Computed values

Crystal, Space group, Theory, Compression modulus [GPa]
In2GaAlO4, P312, MACE-MPA-0 (machine-learned potential), 129
MoW2N3, P-62c, PET-MAD-S 1.6 (machine-learned potential), 326
P2Se3, R-3m, PBE+D3, 38
B2 YIr, Pm-3m, PBEsol, 144